VMn2Si in P4/mmm, +3% biaxial strain in the (001) plane, other dimensions held by PBEsol → mean distance to the nearest neighbour 2.476 Å, shortest distance from Mn to its first shell of neighbours 2.476 Å, longest distance from Mn to its first shell of neighbours 2.476 Å
D024 Pt$_{3}$Ti in P6$_{3}$/mmc, under +2.25% shear between [0001] and [11$\bar{2}$0] by r2SCAN → mean distance to the nearest neighbour 2.746 Å, shortest distance from Ti to its first shell of neighbours 2.742 Å, longest distance from Ti to its first shell of neighbours 2.807 Å
Hf$_{3}$Sn in Pm$\bar{3}$n, with the lattice vectors of Ta$_{3}$Sn by r2SCAN → mean distance to the nearest neighbour 2.725 Å, mean distance from the Hf site to its 14 nearest neighbours 3.076 Å
Mo4Ir2PtAg in Pmm2, +2.25% biaxial strain in the (001) plane, other dimensions held by r2SCAN → mean distance to the nearest neighbour 2.787 Å, shortest distance from Mo to its first shell of neighbours 2.754 Å, longest distance from Mo to its first shell of neighbours 2.898 Å
Cu$_{2}$O$_{3}$Sr in Cmmm, under +2.4% shear between [001] and [010] by r2SCAN → mean distance to the nearest neighbour 2.016 Å, shortest distance from O to its first shell of neighbours 1.895 Å, longest distance from O to its first shell of neighbours 1.967 Å
AlBa$_{2}$O$_{6}$Sb in Fm$\bar{3}$m, with the lattice vectors of Sr$_{2}$AlSbO$_{6}$ by PBEsol → mean distance to the nearest neighbour 2.084 Å, mean distance from the Ba site to its 12 nearest neighbours 2.749 Å
InGa6N7 in R3m, -1.5% uniaxial strain along [1-100], other dimensions held by r2SCAN → mean distance to the nearest neighbour 1.948 Å, shortest distance from Ga to its first shell of neighbours 1.916 Å, longest distance from Ga to its first shell of neighbours 1.964 Å
Cu$_{2}$Ga$_{4}$In in C2/m, with the lattice vectors of Ag$_{2}$InGa$_{4}$ by PBEsol → mean distance to the nearest neighbour 2.711 Å, mean distance from the Cu site to its 10 nearest neighbours 2.823 Å
BiO$_{6}$Pb$_{2}$Sc in Fm$\bar{3}$m, with the lattice vectors of Ba$_{2}$ScBiO$_{6}$ by HSE06 → mean distance to the nearest neighbour 2.257 Å, mean distance from the Pb site to its 12 nearest neighbours 2.958 Å
Cu2MnSnS4 in Aem2, on the lattice of Cu2HgSnS4 by r2SCAN → mean distance to the nearest neighbour 2.345 Å, mean distance from the Mn site to its 4 nearest neighbours 2.456 Å
GeIn$_{2}$Te$_{4}$ in R$\bar{3}$m, with the lattice vectors of GeBi$_{2}$Te$_{4}$ by r²SCAN+rVV10 → mean distance to the nearest neighbour 2.935 Å, mean distance from the In site to its 6 nearest neighbours 3.055 Å
In$_{2}$Se$_{3}$Y$_{7}$ in C2/m, +3% (001) biaxial strain, out-of-plane dimension fixed by r2SCAN → mean distance to the nearest neighbour 2.966 Å, shortest distance from Se to its first shell of neighbours 2.836 Å, longest distance from Se to its first shell of neighbours 2.965 Å
Cl$_{8}$Hg$_{2}$K$_{2}$Pd in C2/m, +3% (100) biaxial strain, out-of-plane dimension fixed by HSE06 → mean distance to the nearest neighbour 2.466 Å, shortest distance from K to its first shell of neighbours 3.327 Å, longest distance from K to its first shell of neighbours 4.207 Å
At$_{2}$ClY in R3m, with the lattice vectors of LaClAt$_{2}$ by HSE06+D3 → mean distance to the nearest neighbour 3.151 Å, mean distance from the Y site to its 3 nearest neighbours 2.809 Å
CoRhTaZn in F$\bar{4}$3m, +3.6% (110) biaxial strain, out-of-plane dimension fixed by PBEsol → mean distance to the nearest neighbour 2.626 Å, shortest distance from Rh to its first shell of neighbours 2.639 Å, longest distance from Rh to its first shell of neighbours 2.685 Å
AsSe in P2$_{1}$/c, under uniaxial strain of +2% in the [010] direction, other dimensions fixed by r²SCAN+D3(BJ) → mean distance to the nearest neighbour 2.385 Å, shortest distance from As to its first shell of neighbours 2.380 Å, longest distance from As to its first shell of neighbours 2.591 Å